Computed values

Zr2HfNbSi4Bi4 (I4mm) by r2SCAN → volume 21.0 Å³/atom
Sc₆AsS₅ (C2/m) by r2SCAN → volume 18.2 Å³/atom
KRhSe₂ (C2/m) by SOGGA → volume 22.4 Å³/atom
Te₂O₃F₂ (P-1) by r²SCAN+D3(BJ) → volume 14.1 Å³/atom